PBE+D3(BJ) gives neutral hydrogen in an interstitial position in MgCd4ZnSe6 (Pm, #6) (24-atom cell, chemical potentials of the pure elements) (remark: doubtful: it includes the strain energy of another functional's geometry) a formation energy of 2.08 eV. DFT-PBEsol gives the neutral cadmium vacancy in CdZnSn2O6 (R3, #146) (40-atom cell, chemical potentials of the pure elements) a formation energy of 5.67 eV. DFT-PBEsol predicts that the neutral oxygen vacancy (site 5 of 6) in MgZnO2 (P3m1, #156) (36-atom cell, chemical potentials of the pure elements) has a formation energy of 5.42 eV. PET-MAD-S 1.6 (machine-learned potential) predicts that a neutral gallium interstitial in Ga3PSb2 (P3m1, #156) (24-atom cell, chemical potentials of the pure elements) has a formation energy of 2.09 eV. DFT (LDA) predicts that the neutral magnesium vacancy in CdI2-type magnesium iodide (supercell of 27 atoms, under iodine-rich conditions) (remark: doubtful: it includes the strain energy of another functional's geometry) has a formation energy of -0.06 eV. PBE+D3 predicts that the neutral oxygen vacancy (next to 2 Ge and 1 Sn) in SnGeO4 (Pnc2, #30) (24-atom cell, chemical potentials of the pure elements) (remark: doubtful: it includes the strain energy of another functional's geometry) has a formation energy of 3.65 eV. DFT-PBE gives the neutral phosphorus vacancy (site 1 of 3) in In3P2As (C222, #21) (24-atom cell, chemical potentials of the pure elements) a formation energy of 2.24 eV. DFT-r2SCAN gives a neutral Mn-on-As antisite in LiMnAs (P4/nmm) (24-atom cell, from the pure elements) (remark: doubtful: it includes the strain energy of another functional's geometry) a formation energy of 6.82 eV. PET-MAD-S 1.6 (machine-learned potential) gives the neutral nitrogen vacancy (site 2 of 3) in Sc4InN5 (R-3m, #166) (30-atom cell, chemical potentials of the pure elements) a formation energy of 2.48 eV. vdW-DF-C09 predicts that the neutral silicon vacancy (site 5 of 5) in SnSi5 (P-3m1, #164) (supercell of 36 atoms, under silicon-rich conditions) (remark: doubtful: it includes the strain energy of another functional's geometry) has a formation energy of 0.33 eV. PET-MAD-S 1.6 (machine-learned potential) predicts that the neutral boron vacancy (site 1 of 3) in molybdenum diboride (P63/mmc, #194) (supercell of 48 atoms, under molybdenum-rich conditions) has a formation energy of 1.84 eV. DFT-PBE gives neutral sulfur on the selenium site in Zn2SSe (R3m, #160) (28-atom cell, chemical potentials of the pure elements) a formation energy of -0.22 eV. PET-MAD-S 1.6 (machine-learned potential) predicts that the neutral nitrogen vacancy in molybdenum mononitride (P63/mmc, #194) (supercell of 32 atoms, under nitrogen-rich conditions) has a formation energy of 1.42 eV. optB88-vdW predicts that a neutral Ge-on-C antisite in Si4Ge3C (P-43m) (64-atom cell, from the pure elements) (remark: doubtful: it includes the strain energy of another functional's geometry) has a formation energy of -1.09 eV. DFT-PBEsol predicts that a neutral cadmium interstitial in HCdOCl (P63mc, #186) (32-atom cell, chemical potentials of the pure elements) has a formation energy of 2.21 eV. DFT-PBE gives the neutral germanium vacancy (site 6 of 7) in Ge7S2SeTe4 (Cm, #8) (42-atom cell, chemical potentials of the pure elements) a formation energy of 0.52 eV. DFT-PBE gives the neutral aluminum vacancy in Ti4CdAlC2 (P-6m2, #187) (32-atom cell, chemical potentials of the pure elements) a formation energy of 2.82 eV. r²SCAN+rVV10 gives the neutral boron vacancy in r-boron nitride (supercell of 50 atoms, under nitrogen-rich conditions) a formation energy of 7.62 eV. DFT-PBEsol predicts that a neutral Hf vacancy in anatase HfO2 (I41/amd) (30-atom cell, Hf-rich) has a formation energy of 18.43 eV. DFT-PBEsol gives the neutral zirconium vacancy in HZO (Cmmm, #65) (24-atom cell, chemical potentials of the pure elements) a formation energy of 17.63 eV. PET-OMAD-S+D3(BJ) (machine-learned potential) gives neutral thallium on the gallium site in thallium gallium diselenide (P-6m2, #187) (32-atom cell, chemical potentials of the pure elements) a formation energy of 0.70 eV. PW91 gives neutral hydrogen in an interstitial position in WC-type niobium nitride (supercell of 36 atoms, under nitrogen-rich conditions) (remark: doubtful: it includes the strain energy of another functional's geometry) a formation energy of 0.82 eV. DFT-r2SCAN predicts that a neutral B interstitial in BaRu2P2 (I4/mmm) (25-atom cell, from the pure elements) (remark: doubtful: it includes the strain energy of another functional's geometry) has a formation energy of 1.56 eV. PET-OMat-S (machine-learned potential) predicts that neutral lithium in an interstitial position in alpha-magnesium antimonide (supercell of 45 atoms, under magnesium-rich conditions) has a formation energy of -0.37 eV. DFT-PBEsol gives a neutral Ga vacancy in BaCuGaP2 (I-4m2) (25-atom cell, from the pure elements) a formation energy of 1.60 eV. SevenNet-0 (machine-learned potential) predicts that a neutral Sb vacancy (next to 4 In) in In2GaSb3 (P3m1) (24-atom cell, from the pure elements) has a formation energy of 1.51 eV. DFT-PBE gives a neutral Cu vacancy in CuIn2O4 (Fd-3m) (28-atom cell, from the pure elements) a formation energy of 2.82 eV. MACE-MPA-0 (machine-learned potential) gives neutral nitrogen in an interstitial position in ZrTaC2 (R-3m, #166) (28-atom cell, chemical potentials of the pure elements) a formation energy of 2.58 eV. SevenNet-l3i5 (machine-learned potential) gives a neutral Hf vacancy in HfTiO4 (P21/m) (24-atom cell, from the pure elements) (remark: doubtful: it relaxed to a cell whose proportions differ from the given one's by over 8%) a formation energy of 15.66 eV. DFT-r2SCAN predicts that a neutral Ti-on-Hf antisite (site 2 of 2) in Hf2TiCN2 (Imm2) (30-atom cell, from the pure elements) (remark: doubtful: it includes the strain energy of another functional's geometry) has a formation energy of 0.22 eV. DFT-r2SCAN gives a neutral O interstitial in ScInN2 (P3m1) (36-atom cell, from the pure elements) a formation energy of 0.49 eV. DFT (LDA) gives a neutral silicon interstitial in GeSi9 (Cm, #8) (supercell of 30 atoms, under silicon-rich conditions) (remark: doubtful: it includes the strain energy of another functional's geometry) a formation energy of 3.31 eV.